DFT results

crystal & space group & case & functional & calculated energy band gap [eV] \\
\hline
Ir2NiO6 & P4_2/mnm, #136 & (001)-oriented surface, 9.2 Å film & BEEF-vdW & 0.00 \\
Fe4Pt4Ni & I4/mmm, #139 & (100)-oriented surface, 4.0 Å film & hybrid DFT (HSE06) & 0.00 \\
Mg2Ir2Al & Immm, #71 & - & hybrid DFT (HSE06) & 0.00 \\
ZrGa2Al & I-4m2, #119 & (100)-oriented surface, 7.7 Å film & hybrid DFT (HSE06) & 0.00 \\
HfCo4Ge6 & I-42m, #121 & (001)-oriented surface, 12.8 Å film & DFT-PBEsol & 0.00 \\
NbMoSe4 & Cm, #8 & - & LAK & 0.00 \\
Hf4FeGa & P4/mcc, #124 & (101)-oriented surface, 8.3 Å film & hybrid DFT (HSE06) & 0.00 \\
NbSiC2 & Pmn2_1, #31 & (100)-oriented surface, 9.5 Å film & hybrid DFT (HSE06) & 0.00 \\